Computed values

IrCuS4 in P2/m by PBEsol → shear modulus (VRH average) 43.62 GPa, Young's modulus (Voigt–Reuss–Hill average) 105.8 GPa, Poisson's ratio (Hill) 0.213, aggregate compressional wave velocity VP 4.379 km/s, transverse wave speed cT in a polycrystalline solid 2.644 km/s, Debye temperature (elastic) 338.2 K
RhNi₂Pt₂ in C2/m by r²SCAN → formation energy -0.1 eV atom⁻¹
Ru₄Si₃Ge in R3 by PBEsol → average volume per atom 13 Å³ per atom
Ca₃YTe₄ in Cmmm by rMS-RPBEl → average volume per atom 32 Å³ per atom
PdPtSn₂S₆ in Cm by HSE12 → computed energy band gap 2.3 eV
In₂AlP₂As in P3m1, ε_biax = -1.6% in the (0001) plane by r²SCAN → computed energy band gap 1.0 eV
Nb₆GaBi in Pm-3 by SCAN (remark: doubtful: the average over energy may be far from the value at the Fermi level itself, and can even change the other way) → density of electronic states g(E) within roughly 0.2 eV on either side of the Fermi level 1.335 states/eV per atom
Mg₂AgGaSeS₃ in Cm by evGW@r²SCAN → computed minimum vertical band gap 3.860 eV
HfZr₂Pt₄Ge₄ in Immm by PBEsol → average volume per atom 17 Å³ per atom
La4Ge2SSe in Cmmm, at 1 GPa by r²SCAN → average volume per atom 29 Å³ per atom
La₃Li₂Sn₂ in Immm, ε_biax = -2.4% in the (001) plane by PET-MAD-S 1.6 (machine-learned potential) → E(ε) − E(0) 7.498 meV per atom, half-trace of the in-plane stress tensor (compression negative) -1.431 GPa
GaAlO₃ in Pnma by SCAN (remark: doubtful: it includes the strain energy of another functional's geometry) → formation energy -2.7 eV atom⁻¹
RbLaSe₂ in R-3m, cell parameters taken from RbLaS₂ by PBEsol+D3 → Debye temperature (elastic) 230.2 K
PbMg₂Cl₆ in P-31m by r²SCAN → computed minimum vertical band gap 4.764 eV
C₁₆H₂₂S₈ in P-1 by rVV10 → shear modulus (VRH average) 3.83 GPa, Young's modulus (Voigt–Reuss–Hill average) 10.33 GPa, Poisson's ratio (Hill) 0.350
WTiS₄ in Cm by PET-OMat-S (machine-learned potential) (remark: doubtful: it includes the strain energy of another functional's geometry) → formation energy -0.9 eV atom⁻¹
PtSn4S8Se2 in P3m1 by r²SCAN+rVV10 → computed energy band gap 0.6 eV
AuNiAl₂ in P3m1 by PET-OMat-S (machine-learned potential) → formation energy -0.2 eV atom⁻¹
elemental sulfur (S) in P-1, pressure: 1.5 GPa by r²SCAN+D3(BJ) → hole eff. mass (directional harmonic avg.) 2.456 mₑ
EuCo₄P₃ in P4/mmm, +2% equibiaxial strain in (001), other strain components zero by r²SCAN → net magnetic moment μ 0.9 μB/atom
digallium trisulfide (Ga₂S₃) in I4₁md, +1% strain applied along the [001] axis by PBEsol+D3 → me* 0.29 mₑ
Nb2WMoCo8 in P3m1 by r²SCAN (remark: doubtful: a missing or small moment may come from starting with too little spin, or none) → average volume per atom 12 Å³ per atom
YZnAl in Imm2, cell parameters taken from YZnGa by N12 → density of electronic states g(E) within roughly 0.2 eV on either side of the Fermi level 0.650 states/eV per atom
MnFe₄Co₂Pt in I4/mmm by rMS-RPBEl → net magnetic moment μ 2.3 μB/atom
AsSb in P6₃mc by vdW-DF3-opt1 (remark: doubtful: it includes the strain energy of another functional's geometry) → formation energy 0.2 eV atom⁻¹
AgVS₂ in P6₃/mmc by r²SCAN → density of electronic states g(E) within roughly 0.2 eV on either side of the Fermi level 0.527 states/eV per atom
CdHgOTe in P-4, ε_biax = +0.75% in the (001) plane by r²SCAN → out-of-plane strain normal to (001) -1.211 %
FeNi9Zn2 in P4/mmm by PET-OMat-S (machine-learned potential) → average volume per atom 11 Å³ per atom
ZnInAsSe in R3m by SevenNet-0 (machine-learned potential) → C44 15.61 GPa, Poisson's ratio (Hill) 0.324, aggregate compressional wave velocity VP 3.696 km/s, transverse wave speed cT in a polycrystalline solid 1.887 km/s, Debye temperature (elastic) 210.0 K
Sc₃Ag₃Te₂Se₄ in C2/m by HSEsol → computed energy band gap 1.2 eV
C10H6Br2AgI4N2 in P-1, at 2 GPa by LDA → average volume per atom 15 Å³ per atom
beta-O in R-3m, at 1.5 GPa by TPSSh → computed energy band gap 2.9 eV